DFT results

When a C atom (in a molecule with no bond to the surface; bonded to O and 2 C; one of 2 alike) of intact adsorbed acetylacetone (enol) on (101) face of alpha-cristobalite SiO2 carrying 4.9 hydroxyls per square nanometre as single silanols (coverage 0.61 per nm²) is calculated with r2SCAN on r2SCAN+rVV10 geometries, the atoms-in-molecules (AIM) charge on C in the ground state is 0.78 e, the Bader charge on core-ionised C, counting the hole's positive charge is -0.32 e and the core-hole-induced increase in the adsorbate's Bader electron count (overestimates CT) is 0.08.
We ran r2SCAN on r2SCAN+rVV10 geometries on a C atom (in C2H6N; bonded to 3 H and N; one of 2 alike) of reacted Sn(NMe2)4 (split into C6H18N3Sn (on Ru) and C2H6N (on Ru)) on (2×2)-O/Ru(0001) (0.25 ML, hcp hollow) (coverage 0.99 per nm²) (remark: other products may be lower) and found that its atoms-in-molecules (AIM) charge on C in the ground state is 0.33 e, its Bader charge on core-ionised C, counting the hole's positive charge is -0.78 e, its core-hole-induced increase in the adsorbate's Bader electron count (overestimates CT) is 0.66 and its difference between the highest and lowest initial-state C 1s shifts of like atoms is 0.05 eV.
We ran r2SCAN on r2SCAN+rVV10 geometries on a C atom (in CH3; bonded to 3 H, and to 3 Mo of the surface; one of 2 alike) of reacted GaMe3 (split into CH3Ga (on Mo) and 2 × CH3 (on Mo)) on uncovered (110) face of molybdenum (coverage 0.89 per nm²) (remark: other products may be lower) and found that its atoms-in-molecules (AIM) charge on C in the ground state is -0.56 e, its Bader charge on core-ionised C, counting the hole's positive charge is -1.30 e, its core-hole-induced increase in the adsorbate's Bader electron count (overestimates CT) is 0.66 and its difference between the highest and lowest initial-state C 1s shifts of like atoms is 0.07 eV.
We ran r2SCAN on r2SCAN+rVV10 geometries on a C atom (in C5HF6O2, which has no bond to the surface; bonded to O and 2 C; one of 2 alike) of reacted hexafluoroacetylacetone (enol) (split into C5HF6O2 (with no bond to the surface) and H (on O)) on hydroxylated α-Al2O3 (0001) facet with bridge-bonded OH at a surface concentration of 15.3/nm² (coverage 0.73 per nm²) (remark: other products may be lower) and found that its atoms-in-molecules (AIM) charge on C in the ground state is 0.91 e and its difference between the highest and lowest initial-state C 1s shifts of like atoms is 0.09 eV.
When a C atom (bonded to 3 H and Si; one of 2 alike) of intact adsorbed SiMe2(NMe2)2 on clean (-111) face of HfO2 in the monoclinic phase (coverage 0.76 per nm²) is calculated with r2SCAN on r2SCAN+rVV10 geometries (remark: at best metastable, as a reacted form is lower), the atoms-in-molecules (AIM) charge on C in the ground state is -0.81 e, the Bader charge on core-ionised C, counting the hole's positive charge is -1.45 e, the core-hole-induced increase in the adsorbate's Bader electron count (overestimates CT) is 0.11 and the difference between the highest and lowest initial-state C 1s shifts of like atoms is 0.35 eV.
When a C atom (bonded to 3 H and Al; one of 3 alike) of intact adsorbed AlMe3 on a-Si3N4 surface at coverages of 4.3 nm⁻² for NH2 and 4.3 nm⁻² for NH (coverage 0.86 per nm²) is calculated with r2SCAN on r2SCAN+rVV10 geometries (remark: one small patch, and a learned potential made the glass; the surface is metastable, as it has a lower form), the atoms-in-molecules (AIM) charge on C in the ground state is -0.66 e, the Bader charge on core-ionised C, counting the hole's positive charge is -1.35 e, the core-hole-induced increase in the adsorbate's Bader electron count (overestimates CT) is 0.10 and the difference between the highest and lowest initial-state C 1s shifts of like atoms is 0.25 eV.